Crystal; Symmetry; Case; Functional; Result
HfWO₅; Pm, no. 6; biaxially strained by -1% in the (001) plane; DFT-PBEsol; "total energy per atom referenced to zero strain 3.110 meV/atom; average in-plane normal stress (+ tensile, − compressive) -3.327 GPa"
cesium lead bromide (CsPbBr₃); I4/mcm, no. 140; -; WC; calculated E_g^dir 1.642 eV
GeSn₂S₃Se₃; -; two-dimensional structure; DFT-PBE; hole eff. mass (directional harmonic avg.) 0.354 m₀
Y₂ScInN₄; R3̄m, no. 166; -; DFT (r2SCAN); conduction-band effective mass 0.43 m₀